Computed values

Task: estimate the rev-vdW-DF2 result for a 2D slab of TaSnS4 (C2/m) (1 monolayer) (remark: doubtful).
Answer: vacuum work function 5.85 eV

Task: estimate the HSE result for a (010) film of MnFe3Co (about 8 Å thick (on the ordered crystal's own axes)) (remark: doubtful).
Answer: vacuum work function 4.82 eV

Q: What does TM give for a (100)-oriented surface of Ta2SnSe4 (Imm2) (slab thickness = 8.5 Å)?
A: The vacuum work function is 4.21 eV.

Q: What does r²SCAN give for a slab model of the (001) surface of HfTi2Sb (thickness t ≈ 8 Å (ordered-cell indices))?
A: The vacuum work function is 4.02 eV.

Q: What does GAM give for the (100) surface of Ni4ZnAl (C2/m) (7.6 Å film)?
A: The vacuum work function is 4.47 eV.

Task: estimate the r2SCAN+SOC result for a (110)-oriented surface of LaYInGa (P4mm) (slab thickness = 7.8 Å).
Answer: vacuum work function 3.48 eV

Q: What does r2SCAN+rVV10 give for the (10-10) surface of Mn2AlO6 (P-31m) (16.3 Å film)?
A: The vacuum work function is 6.39 eV.

Q: What does LDA give for the (100) surface of Au3InSb2 (I4/mmm) (7.9 Å film)?
A: The vacuum work function is 4.68 eV.

Q: What does HSE12s give for a (11-20)-oriented surface of SrCa2Zn2Si2 (R-3m) (slab thickness = 10.4 Å)?
A: The vacuum work function is 3.29 eV.

Q: What does HSE12s give for a slab model of the (0001) surface of Ni2Sn3 (ca. 12 Å thick, outermost tin exchanged for aluminum)?
A: The vacuum work function is 4.32 eV.

Task: estimate the rMS-RPBEl result for a (001)-oriented surface of Fe2P (Pnma) (slab thickness = 12.9 Å).
Answer: vacuum work function 4.18 eV

Q: What does r²SCAN give for a (0001)-oriented surface of hcp Co (P63/mmc) (slab thickness = 17.9 Å)?
A: The vacuum work function is 4.98 eV.
As measured, the (0001) surface of Co (P63/mmc) has a work function of 5.2 eV (single crystal, (0001) face, angle-resolved photoemission).

Q: What does v2-sregTM give for the (110) surface of MgSc2Ir (Fm-3m) (9.4 Å film)?
A: The vacuum work function is 4.04 eV.

Q: What does GGA-PBEsol give for a (11-20)-oriented surface of Ta3Ru4Al (R-3m) (slab thickness = 8.7 Å)?
A: The vacuum work function is 4.71 eV.

Q: What does GGA-PBEsol give for the (001) surface of AgAl6 (I4/mmm) (13.7 Å film)?
A: The vacuum work function is 4.37 eV.

Q: What does HSE give for a (11-20)-oriented surface of TiIr2RhAl4 (R-3m) (slab thickness = 6.4 Å) (remark: not the ground state)?
A: The vacuum work function is 4.80 eV.